formula & symmetry & theory & formation energy [eV atom⁻¹] \\
\hline
Sc3PdC4 & Immm, no. 71 & DFT-r2SCAN & -0.50 \\